First-principles data

r²SCAN run on an O vacancy near the interface of nitrided SiO2 on Si(001), 0.9 Å into the Si from interface 1, at a site bonded to 2 Si (remark: one site in one model; shallow levels aren't counted) finished: charge state of lowest formation energy over the whole Si band gap = 0.00 e
TASK run on regular Hf atom (as a self-trapping site) near the interface of HfO2/SiO2 on Si(001), 0.7 Å into the amorphous SiO2 from interface 2, the first interface of SiO2 with HfO2, at a site bonded to 5 O (remark: one site in one model; shallow levels aren't counted) finished: charge state of lowest formation energy over the whole Si band gap = 0.00 e